Calculated properties

interstitial H atom near the interface of a Si<sub>3</sub>N<sub>4</sub> layer on Si(001), interface 1, 7.2 Å deep in Si, 2 bonded Si neighbours when charged +1, 1 when charged -1 by r2SCAN (remark: one site in one model; shallow levels aren't counted) -> stable charge state at the Si VBM 1 e, stable charge state at the Si CBM -1 e